{"compound": "N at the Σ3 (112)[1-10] symmetric tilt grain boundary in bcc Ta", "system": "one solute atom per 0.80 nm²", "method": "RPBE", "remark": "only its sign in r2SCAN was checked against measurements", "change in Griffith work of interfacial separation per solute atom (Rice-Wang, negative if embrittling), solute at the energetically preferred site on either fracture surface [eV]": -0.09}
{"compound": "interstitial H in amorphous In2O3 (in cells of 150 atoms)", "system": "sample #5, 150 atoms", "method": "HSE06 + transition-state theory with r2SCAN prefactors", "remark": "a learned potential made the glass; the activation energy is too high, to judge by measurements on In-Ga-Zn oxides", "log10 D (cm²/s) at 100 °C, q = +1": -16.7, "log10 D (cm²/s) at 200 °C, q = +1": -13.2, "log10 D (cm²/s) at 300 °C, q = +1": -11.0, "log10 D (cm²/s) at 400 °C, q = +1": -9.5}
{"compound": "interstitial Pd in a-SiN:H with 20 at.% H", "system": "in the 0 charge state, mean over the most stable site of each cell", "method": "r²SCAN", "remark": "this method missed its lab check; the glass is a bond-switching model; the guest binds to a flaw of the glass in some cells", "minimum interatomic distance to Pd [Å]": 1.76}
{"compound": "fluorinated anatase TiO2(101) carrying 10.3 F/nm²", "system": "reaction Ti(NMe2)2* + F* + Ga(NMe2)3(g) → Ti(NMe2)3* + GaF(NMe2)2(g) at a top Ti atom (originally bonded to 4 O and 2 F), A = 1.16 nm² per surface cell", "method": "rev-vdW-DF2//r2SCAN+rVV10", "remark": "not checked against measurements; a state may be metastable", "reaction energy for uptake of the ligand [eV]": 0.95}
{"compound": "Zn-doped GaAlAs2 (P-4m2, 3.12% of Al sites substituted, 3.4×10²⁰ cm⁻³)", "system": "ordered alloy, neutral dopants in a periodic supercell, undoped r2SCAN lattice parameters, without SOC", "method": "r²SCAN", "remark": "the same calculation in HSE06 missed its lab check", "theoretical change in E_g on adding as many holes to the undoped host in jellium [eV]": 0.007, "blue shift of the absorption edge of the undoped host at the same hole concentration in jellium [eV]": 0.173, "optical effective mass of the undoped host with the same number of holes in a jellium background [mₑ]": 0.469, "unscreened plasma energy of the undoped host at the same hole concentration with a jellium background [eV]": 1.00}
{"compound": "reaction 3 MoI4(g) + 13 SiCl4(g) + 8 H2(g) → Mo3Si(s) + 12 SiCl3I(g) + 16 HCl(g)", "method": "r2SCAN+rVV10//rev-vdW-DF2", "remark": "this method missed its lab check, putting depositions too far uphill", "reaction energy (electronic) [eV]": 8.02, "Δ_rG at 200 °C, p_i = 1 bar for every gas [eV]": 4.59, "Δ_rG at 300 °C, p_i = 1 bar for every gas [eV]": 3.86, "Δ_rG at 400 °C, p_i = 1 bar for every gas [eV]": 3.15}
{"compound": "Li interstitial in a-MoN", "system": "relaxed from the largest voids, site-averaged", "method": "r²SCAN", "remark": "this method missed its lab check; a learned potential made the glass; the glass settled further at some sites; single hops understate the barrier to diffusion", "lowest single-hop migration barrier [eV]": 1.02, "saddle-point energy of the lowest-barrier hop relative to bulk Li [eV]": 0.09}
{"compound": "one O atom on a free-standing h-BN sheet, one layer thick, with a Stone–Wales bond-rotation defect", "system": "at the permeation transition state, relaxed defect with two inequivalent sides, one labeled upper", "method": "r2SCAN+rVV10", "remark": "bonds of the sheet break open; the atom heals the defect", "height h relative to the sheet's mid-plane (positive above) [Å]": 0.09, "Bader charge q on the O atom [e]": -1.62, "atomic magnetic moment of O, integrated over the PAW sphere [μB]": 0.00, "shortest guest–sheet O–B distance [Å]": 1.31, "maximum displacement of the membrane atoms [Å]": 1.00, "membrane deformation energy [eV]": 3.45}
{"compound": "the reaction MoH2(EtCp)2* → MoH2(cyclo[C(CHCH3)CHCHCHCH])(EtCp)* + H* on Mo(110) precovered with 9.1 O per nm²", "system": "1.75 nm² cell", "method": "harmonic transition-state theory on RPBE//rev-vdW-DF2", "remark": "may be too fast, as any rise to the separated fragments isn't counted", "log10 γ (reaction probability per gas-phase collision with the surface, no blocking by the layer, 300 °C)": -6.1}
{"compound": "TaN", "space_group": "P-62m", "system": "dissolved Ni, rich limits set by the pure elements or spontaneous vacancies, ignoring other compounds", "method": "PBEsol on r2SCAN geometries", "remark": "the same calculation in r2SCAN missed its lab check; may not be converged with the cell's size; this route is in doubt", "activation energy for Ta-vacancy-mediated diffusion at equilibrium under Ta-rich conditions, referenced to the most stable site [eV]": 6.34, "equilibrium E_a for Ta-vacancy-assisted diffusion from the ground-state site, N-rich [eV]": 3.65}
{"compound": "monoclinic HfO2", "space_group": "P21/c", "system": "C on O's site next to Sc on Hf's site, charge +2, spin 1/2, on the O site with 3 Hf at a mean 2.08 Å, about C1 symmetry, nucleus: C with 2 O at 1.37 to 1.42 Å, 2 Hf at 2.29 to 2.44 Å and 1 Sc at 2.65 Å, part of the defect and with the most spin", "method": "DD-PBE0 on HSE06 geometries", "isotropic ¹³C hyperfine coupling constant [MHz]": 79.0, "dipolar ¹³C hyperfine coupling constant T (A∥ = a_iso + 2T) [MHz]": 58.7, "atomic spin population (Voronoi partitioning) [electrons]": 0.533}
{"compound": "an O vacancy with 2 N in place of 2 O beside it near the interface of amorphous Al2O3 on β-Ga2O3(-201)", "system": "1.1 Å into the amorphous Al2O3 from interface 1", "method": "HSE", "remark": "one site in one model; a metastable level; involves a charge at which two N have bonded as N2 or its anion; the defect moves or rebonds away from this site; includes a wider rearrangement of the stack; this method missed its lab check", "thermodynamic transition level ε(+2/+1) relative to the β-Ga2O3 VBM [eV]": 3.29}
{"compound": "amorphous In-Ga-Zn oxide (In:Ga:Zn = 1:3:6)", "system": "O atom (bonded to 1 In, 1 Ga and 2 Zn; 3.32 Å from the defect) at an O vacancy (charge 0; the missing O was bonded to 1 Ga and 3 Zn; nearest metals Zn at 1.4 Å, Ga at 1.6 Å, Zn at 2.4 Å, Zn at 2.6 Å and Zn at 3.3 Å)", "method": "r²SCAN", "remark": "not checked against measurements; a learned potential made the glass; includes a lasting rearrangement of the glass; with the core hole its sign may differ", "O 1s binding energy shift in the initial-state approximation, relative to the O mean in the pristine film [eV]": 0.43, "O 1s binding energy shift in the initial-state approximation, relative to the same atom without the defect [eV]": -0.14}
{"compound": "the gas-phase protolysis SnCl2 + (CH3)2NNH2 → Sn(CH3N(CH3)NH)Cl + HCl", "method": "ωB97X-D3(BJ)", "r(Sn–Cl) of the reacting bond in the first reactant [Å]": 2.35, "Mayer bond index for the Sn-Cl bond that reacts in the first reactant": 1.01, "q(Sn) (Hirshfeld, reactant 1) [e]": 0.49, "length of the reacting H–N bond in the second reactant [Å]": 1.01, "Mayer bond order of the reacting H-N bond in the second reactant": 0.99}
{"compound": "the reaction Ru(C6H6)(chd)* → Ru(C6H6)* + chd* on Ru(10-15) precovered with 5.9 O per nm²", "system": "1.69 nm² cell, chd: 1,3-cyclohexadiene", "method": "harmonic transition-state theory on rev-vdW-DF2", "remark": "this method missed its lab check on clean surfaces' barriers; the barrier may be far too high, as the path may not begin at the reactant's lowest pose; the layer rearranges into a higher form than its reference, and a lower one may exist; the search may have missed a lower arrangement of the layer; no saddle was found on the path; may be too fast, as any rise to the separated fragments isn't counted", "log10 γ (reaction probability per gas-phase collision with the surface, no blocking by the layer, 300 °C)": 0.0}
{"compound": "clean Si(111)(2×2), adatom–rest-atom model", "system": "Cl atom (bonded to Si of the surface) of reacted MoO2Cl2 (split into ClMoO2 (on Si) and Cl (on Si)), 0.65 nm⁻² coverage", "method": "r2SCAN ΔSCF on r2SCAN+rVV10 geometries", "remark": "its lab check passed, but had no case like this; the real surface's full reconstruction is left out; other products may be lower; less sure, as electrons probably drifted into a level that the hole pulls down", "Cl 2p3/2 binding energy (referenced to the vacuum level of the adsorbate-free surface, calibrated to one measured line) [eV]": 203.86}
{"compound": "inward transport of atomic sulfur at the TaSi2 (10-12) facet terminated by silicon", "system": "1.0 S atoms/nm², from the lowest-energy site within 2.15 Å below the surface to the lowest-energy site at a depth of 2.15–4.3 Å", "method": "r2SCAN+rVV10 on rescaled rev-vdW-DF2 geometries", "remark": "not checked against measurements; a host atom moved far off its site; metastable, as a structure with a displaced host atom lies over 1 eV lower; the saddle leads to a state with a displaced host atom; not the effective barrier, as the route passes a lower minimum that would trap the atom", "saddle-point energy relative to the initial site, ZPE not included [eV]": 1.18}
{"compound": "zinc-blende GaP", "space_group": "F-43m, cubic", "system": "(N_P–Mg_Ga) defect complex, charge -1, C3v symmetry, local vibrational mode: the 3rd highest of 3, in a phonon gap", "method": "RPBE at r2SCAN's lattice", "remark": "its lab check passed, but had no case like this", "ω_harm (64-site cell, 1 k-point) [cm-1]": 269}
{"compound": "a-InGaZnO4 (cooling rate 3 K/ps)", "system": "In atom (bonded to 6 O; to 5 O without the defect; 3.89 Å from the defect) at an O vacancy with one H 2.2 Å away (charge -1; as H on metal; the missing O was bonded to 1 In, 1 Ga and 2 Zn; the metals nearest to the vacant site are Ga at 1.7 Å, Zn at 1.8 Å, Zn at 2.3 Å, In at 2.4 Å and Zn at 2.9 Å)", "method": "HSE06 on r2SCAN geometries", "remark": "such values missed their lab check, which had only other elements; a learned potential made the glass; metals trap two of the electrons, and in HSE06 such forms are almost never as stable as charge +1", "¹¹⁵In NQCC (C_Q) [MHz]": 335}
{"compound": "the aqueous cleavage of the Si-Si bond of SiF3-SiH(SiH3)2 (a cluster model of silicon) by HF", "system": "3 further explicit waters, etchant at 1 mol/L, associative path", "method": "ωB97M-V/SMD//B3LYP-D4", "remark": "this method missed its lab check; no saddle was found, so a constrained structure stands in for it", "ΔG of TS3 vs. separated reactants (Si-O bond forming, 2 H transfers, 25 °C) [kJ mol⁻¹]": 81.1}
{"compound": "Ru(C2H4)F4* → RuF4* + C2H4* on Al/Ru-terminated RuAl(110)", "method": "optB88-vdW//rev-vdW-DF2", "remark": "the same calculation in rev-vdW-DF2 missed its lab check; only an estimate, as no saddle converged", "activation energy (E_a) relative to the adsorbed reactant state [eV]": 0.61}
{"compound": "AlRh", "space_group": "Pm-3m, cubic", "system": "Li diffusion via vacancies, replacing aluminum, with an aluminum-site vacancy as its partner", "method": "RPBE on r2SCAN geometries", "remark": "not checked against measurements; may not be converged with the cell's size", "solute–vacancy binding energy (positive = attractive) [eV]": -0.18}
{"compound": "amorphous In-Ga-Zn oxide (In:Ga:Zn = 10:1:1)", "system": "In atom (bonded to 6 O at 2.10 to 2.34 Å), defect-free, quenched sample 7", "method": "r²SCAN", "remark": "such values missed their lab check, which had only other elements; a learned potential made the glass", "¹¹⁵In NQCC (C_Q) [MHz]": 128, "quadrupolar asymmetry": 0.72}
{"compound": "GaSb", "space_group": "F-43m, cubic", "system": "recoiling Sb atom, E_PKA = 15.7 eV, one run, T = 0 K, 144 atoms, CN = 4 (Ga), initial velocity ≈3° off [110] and 33° off the PKA→bonded neighbor vector, impact parameter b = 0.2 Å to Sb 4.3 Å ahead", "method": "r2SCAN molecular dynamics", "distance of the primary knock-on atom (PKA) from its initial position at 864.79 fs [Å]": 0.24, "distance of the primary knock-on atom (PKA) from its initial position at 1292.29 fs [Å]": 0.59}